{"formula": "C8Ta6Zr3(11-22) surface", "sg": "P-31m", "xc": "r2SCAN meta-GGA", "NH3 adsorption energy ΔE_ads in the molecular state from r2SCAN [eV]": -1.07}
{"formula": "InMg2NaTe4", "sg": "I-42m", "xc": "HSE06 hybrid DFT", "calculated min. direct gap [eV]": 2.67, "calculated band gap with SOC [eV]": 2.40}
{"formula": "B2HfO6Sr", "sg": "R-3", "xc": "r2SCAN+rVV10", "mass density [g/cm^3]": 5.31, "E_hull (compound itself excluded from the hull) [meV atom⁻¹]": 2, "crystal binding energy relative to isolated atoms [eV atom⁻¹]": 7.07}
{"formula": "Be2CaSb2", "sg": "P-3m1", "xc": "r2SCAN+rVV10", "mass density [g/cm^3]": 4.57, "E_hull (compound itself excluded from the hull) [meV atom⁻¹]": 43, "crystal binding energy relative to isolated atoms [eV atom⁻¹]": 3.51}